Compound, Space group, System, Functional, Remark, Atomic p spin population ρ_p (PAW sphere) [electrons]
monoclinic HfO2, -, "defect pair of Sn on the Hf site and an interstitial Cu atom, charge 0, spin 1/2, about C1 symmetry, nucleus: O with 1 Cu at 2.03 Å and 3 Hf at 2.12 to 2.18 Å, 2.58 Å from the atom with the most spin", HSE, this charge is never the stable one, 0.063
ordered Hf0.5Zr0.5O2, "Pc, monoclinic", "defect pair of Sr on the Hf site and an O vacancy, polar orthorhombic phase, Hf and Zr in alternate (001) planes, charge -1, spin 1/2, on the O site with 2 Hf and 1 Zr at a mean 2.11 Å, about C1 symmetry, nucleus: O with 2 Hf at 2.03 to 2.23 Å and 1 Zr at 2.15 Å, 4.03 Å from the atom with the most spin", HSE, -, 0.007
beta-Ga2O3, -, "defect pair of Be on the Ga site and Sn on the Ga site, charge +1, spin 1/2, on the Ga site with 4 O at a mean 1.84 Å and the Ga site with 6 O at a mean 2.00 Å, about Cs symmetry, nucleus: Be with 3 O at 1.59 to 1.67 Å, part of the defect, 1.95 Å from the atom with the most spin", HSE, -, -0.004
monoclinic ZrO2, "P21/c, monoclinic", "defect pair of Al on the Zr site and an O vacancy, charge +2, spin 1/2, on the O site with 3 Zr at a mean 2.09 Å, about C1 symmetry, nucleus: O with 3 Zr at 2.02 to 2.23 Å, 2.58 Å from the atom with the most spin", HSE, -, 0.047
alpha-GaN, -, "defect pair of Li on the Ga site and S on the N site, charge +1, spin 1, about Cs symmetry, nucleus: N with 4 Ga at 1.94 to 1.96 Å, 3.0 Å from the atom with the most spin, mean of 2 alike", HSE, -, 0.032
cubic Y2O3, Ia-3, "Ge on Y's site next to interstitial O, charge 0, spin 1/2, on the Y site with 6 O at a mean 2.28 Å, about C1 symmetry, nucleus: O with 4 Y at 2.24 to 2.38 Å and 1 O at 2.56 Å, 2.56 Å from the atom with the most spin", HSE, this charge is never the stable one, 0.037
alpha-Al2O3, "R-3c, rhombohedral", "defect pair of F on the O site and Mg on the Al site, charge -1, spin 1/2, about C1 symmetry, nucleus: O with 4 Al at 1.85 to 2.02 Å, 2.02 Å from the atom with the most spin", HSE, this charge is never the stable one, 0.023
hexagonal La2O3, -, "defect pair of Si on the La site and a La vacancy, charge -1, spin 1/2, about C1 symmetry, nucleus: O with 1 O at 2.40 Å and 4 La at 2.40 to 2.51 Å, 2.4 Å from the atom with the most spin", HSE, this charge is never the stable one, 0.215